Crystal  Symmetry  Method  Magnetization M [μB per atom]
orthorhombic AuK₂Sb  Cmcm, no. 63  r2SCAN+rVV10  0.00